compound; space group; system; functional; remark; result
non-crystalline In₂O₃; -; "O atom (bonded to 4 In; 2.59 Å from the defect) at interstitial H (charge -1; as a hydroxyl; nearest metals In at 2.5 Å, In at 2.6 Å, In at 2.7 Å, In at 2.9 Å and In at 3.0 Å)"; r²SCAN; "not checked against measurements; a learned potential made the glass; it may ionize in a larger cell; metals trap two of the electrons, and in HSE06 such forms are almost never as stable as charge +1; without the cell's charged background, about 0.2 eV higher per unit of positive charge; with the core hole its sign may differ"; "O 1s BE shift (initial state only) vs. mean O BE of the defect-free film -0.31 eV; initial-state chemical shift of the O 1s XPS binding energy from the same atom's defect-free value -0.05 eV"
fully OH-capped 4H-SiC(0001) surface, one OH per topmost Si; -; ordered monolayer of the silanetriol C4H12O3Si (O-H* + R-Si(OH)3 → O-Si(OH)2R* + H2O, R = butyl), molecules packed at 3.49 per nm², 2 to a cell; BEEF-vdW on rev-vdW-DF2 geometries; "this kind of calculation missed its lab check; on the hexagonally stacked one of this polytype's two terraces; such changes were mostly too negative; the silanes aren't cross-linked; the uncoated slab has two close forms, which differ in work function"; vacuum level shift ΔE_vac on coating, excluding band bending -0.09 eV
α-Al2O3; R-3c; C on Al's site next to Zn on Al's site, charge -1, spin 1/2, about C1 symmetry, nucleus: O with 1 C at 1.39 Å and 3 Al at 1.95 to 2.22 Å, 1.39 Å from the atom with the most spin; HSE06; -; "a_iso(¹⁷O) -15.7 MHz; electron–nuclear dipolar coupling constant T for ¹⁷O (A∥ = A_iso + 2T) -14.3 MHz; ¹⁷O quadrupole coupling constant -9.24 MHz; electric field gradient asymmetry parameter 0.22; spin density integrated over the atom's Voronoi cell 0.071 electrons; net s-electron spin within the atom's projector augmented-wave sphere 0.002 electrons"
the reaction (Cp)* → cyclo[CCHCHCHCH]* + H* on Ir(100); -; -; optB88-vdW//rev-vdW-DF2; the same calculation in rev-vdW-DF2 missed its lab check; activation energy (E_a) relative to the adsorbed reactant state 1.32 eV
the reaction HCO* → CO* + H* on Al/Ru-terminated RuAl(110); -; -; RPBE//rev-vdW-DF2; -; activation energy (E_a) relative to the adsorbed reactant state 0.44 eV
bilayer of GaSe-type GaInS2 (S-In-Ga-S from the bottom) on SnS2 in AbC AbbA stacking; -; bottom-up stacking notation, uppercase anions, strained into a commensurate 1×1 cell; LDA; not checked against measurements; "spacing of the atomic planes bounding the van der Waals gap 2.811 Å; electrostatic potential jump from the vacuum below to the vacuum above 431.0 mV; frequency of the shearing vibration between rigid layers 19.1 cm⁻¹; layer-breathing phonon frequency with the layers treated as rigid 29.8 cm⁻¹"
reaction of Rh(NH₂)₂F₄ with NH₃ to form Rh(NH₂)₃F₃ and HF in the gas phase; -; -; ωB97M-V//ωB97X-D3(BJ); -; "Eckart tunneling correction at the highest TS on the quartet (S = 3/2) path, 100 °C 1; Eckart tunneling correction at the highest TS on the quartet (S = 3/2) path, 200 °C 1; Eckart tunneling correction at the highest TS on the quartet (S = 3/2) path, 300 °C 1; Eckart tunneling correction at the highest TS on the quartet (S = 3/2) path, 400 °C 1"
α-cristobalite SiO₂(101) surface with 4.9 single silanol groups per nm²; -; "C atom (in a molecule with no bond to the surface; bonded to H, 2 C and Ir; C-C 1.43 to 1.52 Å, C-Ir 2.12 Å; one of 4 alike) of intact adsorbed (1,5-cyclooctadiene)(ethylcyclopentadienyl)iridium, surface coverage 0.61 nm⁻²"; HSE06 ΔSCF on r2SCAN+rVV10 geometries; not checked against measurements; core-level C 1s binding-energy shift (relative to C bonded to H, 2 C and Ir in gaseous Ir(EtCp)(cod), a mean over 4 such atoms) 0.15 eV
HF-modified H:Si₀.₅Ge₀.₅(100)-(2×1) (4.9 added HF/nm², originally one H per dimer atom); -; recoil ejection of H from the surface, outward normal impulse on the hydrogen atom, bound to 1 surface germanium atom and recessed 0.91 Å from the highest atom, recoil energy 3.967 eV, one trajectory in a 1.22 nm² cell at 0 K; r2SCAN molecular dynamics; -; "hydrogen height increase Δh at 2 fs 0.54 Å; hydrogen height increase Δh at 4.31 fs 1.06 Å; hydrogen height increase Δh at 7.27 fs 1.55 Å; hydrogen height increase Δh at 11.77 fs 2.06 Å; hydrogen height increase Δh at 17.25 fs 2.50 Å"
excess Ni atom in non-crystalline Zn₂SiO₄; -; total cell charge 0, mean over cells of the lowest-energy site; r2SCAN+rVV10 on r2SCAN geometries; "not checked against measurements; a learned potential made the glass; charge or spin leaves the guest in some cells"; "solution energy relative to bulk Ni 1.35 eV; incorporation energy relative to an isolated Ni atom -3.49 eV"
saddle point on the gas-phase oxygen-transfer path from Ru(CH₂CHCHCH₂)(CO)₂ + N₂O to RuO(CH₂CHCHCH₂)(CO)₂ + N₂; -; singlet PES; ωB97X-D3(BJ); -; "abs(ν_imag) 843 cm⁻¹; overall charge on the first reactant's atoms by Hirshfeld (stockholder) partitioning 0.07 e"
monoclinic HfO₂; P2₁/c; defect pair of a S dopant on an O site and a Ta dopant on a Hf site, charge 0, spin 1/2, on the O site with 3 Hf at a mean 2.08 Å, about C1 symmetry, nucleus: Hf with 7 O at 2.04 to 2.24 Å, 3.35 Å from the atom with the most spin; HSE06; -; "spin density integrated over the atom's Voronoi cell 0.010 electrons; net s-electron spin within the atom's projector augmented-wave sphere 0.001 electrons; d-projected spin magnetization within the atom's PAW sphere 0.009 electrons"
the gas-phase abstraction Sc(acac)3 + H → Sc(CH3C(O)CHC(CH2)O)(acac)2 + H2; -; acac: acetylacetonate; r2SCAN-D4//ωB97X-D3(BJ); the same calculation in ωB97M-V missed its lab check on transition metals' reaction enthalpies; heat of reaction ΔH at 298 K -57.0 kJ/mol
reaction N₂H₄* + Cl* → NH₂NH* + HCl* on Mo(110) precovered with 5.3 Cl per nm²; -; lateral cell area: 1.12 nm²; RPBE//rev-vdW-DF2; the layer rearranges into a higher form than its reference, and a lower one may exist; activation barrier from reactants adsorbed at infinite separation 1.10 eV
HfAl₃; I4/mmm; D0₂₂ phase; RPBE on rescaled r2SCAN geometries; -; bulk density of states at the Fermi energy 0.316 states/(eV atom)
polar orthorhombic (Pca21) Hf0.5Zr0.5O2 with Lu on 6.25% of the cation sites and compensating vacancies on 1.56% of the O sites; -; (111) film at +2% biaxial strain, one quasi-random Hf15Zr15Lu2O63 cell, uniform polarization reversal with the polar and spacer layers swapping roles; r2SCAN+rVV10; -; "cell volume per cation at the saddle point 34.22 Å3; calculated band-gap energy (at the transition state) 4.1 eV"
the aqueous cleavage of the Ge-Si bond of Ge(OH)3-SiH3 (a cluster model of SiGe) by water (helped by NH3); -; 3 further explicit waters, etchant at 1 mol/L, associative path; r2SCAN-D4/SMD//B3LYP-D4; "this method missed its lab check; ωB97M-V's barriers for Ge and SiGe are far above those from measured etch rates"; "Gibbs free energy barrier at 25 °C (largest rise from the reactants or any preceding minimum) 112.9 kJ/mol; base-10 logarithm of the per-bond Eyring rate in s⁻¹ at 25 °C and an etchant concentration of 1 mol L⁻¹ -7.0"
Ag at the Mo(110)/α-quartz SiO₂(0001) coincidence interface with O-terminated SiO₂; -; energetically preferred interstitial site, solute coverage of one atom per 1.19 nm², surface unit cells matched 17:6, relative rotation 4.7°, -0.9% and -4.3% strain on SiO₂; r²SCAN; "not checked against measurements; an idealized interface, with no sites tried inside the SiO2; the partner has distorted"; dopant or impurity segregation energy, bulk Mo substitutional site as zero (negative if trapped) -1.82 eV
GaEt3 adsorbed on Ge(100)-(2×1), with one OH and one H on each dimer, and every OH on the same side of the row; -; coverage 0.78 per nm², reacted: split into GaC4H11O (with OH from the surface, on O) and C2H5 (on Ge), 1 Ga-C bond opened; HSE06-D3//r2SCAN+rVV10; "not checked against measurements; other products may be lower"; reactive adsorption energy relative to the gas-phase molecule (negative = exothermic) -1.96 eV
Ga(C5H7O2)3(cr); -; molecular crystal, SG P21/c, 4 f.u./primitive cell, hypothetical packing modeled on the Al analog; rev-vdW-DF2; "this method missed its lab check on differences between like compounds; melting and decomposition are ignored; this method overstates metal-organics' vapor pressures, on average over tenfold; a very soft mode may overstate the entropy and pressure; this functional's sublimation energies depend on the pseudopotentials"; log10 vapour pressure (Pa) at 75 °C -0.2
zinc-blende ZnSe; -; F dopant on a Se site, +1 charge state, F displaced from the lattice site on relaxation, without phonon–carrier scattering; r2SCAN + T-matrix and Boltzmann transport; "this method missed its lab check on dopants that give free carriers; the defect's scattering is probably a little low; rough, as a distortion around the defect is nearly unstable"; "k_L (300 K, defect conc. 1e17 cm⁻³) 18.1 W/(m K); lattice component of the thermal conductivity at 300 K with 1 × 10¹⁸ defects per cm³ 17.8 W/(m K); lattice thermal conductivity at 300 K for a defect concentration of 1 × 10¹⁹ cm⁻³ 15.3 W/(m K); lattice thermal conductivity (LTC) with 1 × 10^20 defects/cm^3 at T = 300 K 8.68 W/(m K); lattice thermal conductivity (LTC) with 1 × 10^21 defects/cm^3 at T = 300 K 3.34 W/(m K)"
clean Ta(110) surface; -; "band of the symmetric Ta-C stretch of CH bonded to two C and two Ta (mixed with the skeletal bend at CH bonded to two C and two Ta; the higher in wavenumber of 2 such; one mode per cell) at the reacting site after the step RuCp2 → Ru(C5H5)* + C5H5*, A_cell = 1.2 nm²"; rev-vdW-DF2; the product may have lower forms; average interatomic distance in the bonds that stretch 2.376 Å
diffusion of the pair of substitutional Pt and a vacancy on Ni sites in bulk CsCl-type NiAl; -; -; RPBE; not checked against measurements; diffusion barrier 2.60 eV
fluorine substituting for oxygen in amorphous indium gallium zinc oxide (In:Ga:Zn = 5:1:6); -; oxygen position formerly bound to one gallium (1.87 Å) and three zinc atoms (2.02, 2.10, 2.14 Å); HSE06; "a learned potential made the glass; not checked against measurements; one site in one model; one of its charges may have a lower form; may include the glass's own relaxation; includes a lasting rearrangement of the glass"; transition level (+/−) below E_c -0.83 eV
cubic BN; -; defect pair of a C dopant on a B site and a vacant B site, net charge +1, electron spin 3/2, roughly Cs local symmetry; r2SCAN on HSE06 geometries; -; "spin population summed over all B atoms -0.07 electrons; spin population summed over all C atoms -0.01 electrons; spin population summed over all N atoms 3.08 electrons"
baddeleyite (ZrO₂); -; defect pair of a Hf dopant on a Zr site and a Ti dopant on a Zr site, charge -1, spin 1/2, about C1 symmetry, nucleus: Hf with 7 O at 2.07 to 2.26 Å, part of the defect, 3.43 Å from the atom with the most spin; DD-PBE0 on HSE06 geometries; "hardly checked against measurements for such a metal; the isotropic part lacks core polarization"; "A_iso(¹⁷⁷Hf) -0.35 MHz; ¹⁷⁷Hf dipolar HFC A_dip (A∥ = A_iso + 2A_dip) 0.06 MHz"
gas-phase transition structure for abstraction by Br from Ga(C₂H₅)₃, forming Ga(C₂H₄)(C₂H₅)₂ and HBr; -; reaction path with spin multiplicity 2; ωB97X-D3(BJ); -; "abs(ν_imag) 95 cm⁻¹; overall charge on the first reactant's atoms by Hirshfeld (stockholder) partitioning 0.10 e; summed atomic spin populations Σρ_spin of the reactant 1 fragment 0.90"
a shorted capacitor of polar (Pca21) Hf0.5Zr0.5O2 (111) between Rh(111) electrodes; -; 6 cation planes thick, ordered alloy, fcc Rh strained to fit the film, abrupt single-domain model, polarization counted from cubic fluorite, with 1/2 O removed and 1/2 N added for each outermost cation at its top interface, at the top electrode; RPBE on r2SCAN+rVV10 geometries; "the same calculation in r2SCAN+rVV10 missed its lab check; includes any change in the interface's bonding"; change in electron Schottky barrier height on polarization reversal (P away from minus toward the electrode) 0.11 eV
amorphous ternary oxide containing indium and gallium in a mole ratio of 1 to 2; -; "O atom (bonded to 2 In and 2 Ga; 3.16 Å from the defect) at an O vacancy holding two H (charge +2; as one H on metal and a hydroxyl; the missing O was bonded to 3 Ga; nearest metals Ga at 1.8 Å, Ga at 2.3 Å, Ga at 2.7 Å, Ga at 3.0 Å and Ga at 3.0 Å)"; r²SCAN; "such values missed their lab check; a learned potential made the glass; the sign means little, as η is near 1"; "¹⁷O quadrupolar coupling constant C_Q 2.28 MHz; quadrupolar asymmetry parameter η_Q 0.99"
TaN; Fm-3m; cleavage on the (111) plane, cut between atomic planes 1.27 Å apart, with Ta outermost on one side and N on the other; r²SCAN; in r2SCAN the structure is unstable, or nearly so, even before it's strained; "decohesion energy without relaxation at a separation of 1.4 Å beyond the equilibrium interplanar spacing 4.371 J/m2; decohesion energy without relaxation at a separation of 1.9 Å beyond the equilibrium interplanar spacing 5.010 J/m2; decohesion energy without relaxation at a separation of 2.6 Å beyond the equilibrium interplanar spacing 5.372 J/m2; decohesion energy without relaxation at a separation of 3.6 Å beyond the equilibrium interplanar spacing 5.561 J/m2; decohesion energy for complete rigid separation 5.710 J/m2"
amorphous ternary oxide containing gallium and zinc in a mole ratio of 1 to 1; -; "O atom (bonded to 1 Ga and 2 Zn; 3.24 Å from the defect) at an O vacancy (charge +2; the missing O was bonded to 2 Ga and 1 Zn; nearest metals Ga at 2.0 Å, Ga at 2.1 Å, Zn at 2.1 Å, Ga at 2.2 Å and Ga at 3.2 Å)"; LAK on r2SCAN geometries; "such values missed their lab check; a learned potential made the glass; includes a lasting rearrangement of the glass"; ¹⁷O quadrupolar coupling constant C_Q 5.42 MHz
the reaction AlH(CH3)2* → AlH(CH3)* + CH3* on Al-terminated θ-CuAl2(001) precovered with 9.6 Cl per nm²; -; 1.46 nm² cell; rev-vdW-DF2; "the layer has a lower arrangement that the search missed; the barrier may be too high, as the path starts above the reactants' lowest state; the surface itself rearranges; the layer rearranges into a higher form than its reference, and a lower one may exist; may include a further rebuilding of the surface"; "r(Al···C) of the scissile bond in the transition structure 2.54 Å; magnitude of the TS imaginary frequency with the slab atoms held fixed 9 cm⁻¹; net QTAIM charge on the adsorbate in the transition state 0.10 e; change in forward activation energy on including zero-point energy 0.04 eV"